DFT-HSE06 gives Ir on Si's site in 3C-SiC [F-43m] (net spin 0 μB at charge +1 and 1 μB at charge 0) (remark: such energies were too low in their lab check) a vertical emission energy if radiative (electron capture at charge +1) of 0.09 eV, a vertical photoionization energy (electron release from charge 0) of 0.68 eV, a vertical emission energy if radiative (hole capture at charge 0) of 1.55 eV and a vertical photoionization energy (hole release from charge +1) of 2.14 eV.